## BaB₄O₇ (Pnma)
an estimate of Ce³⁺'s light (r2SCAN+U ΔSCF and a learned potential's force constants) results
estimated Stokes shift for trivalent cerium: 0.18 eV
predicted full width at half maximum of each of the two Ce³⁺ emission sub-bands at 300 K: 182 meV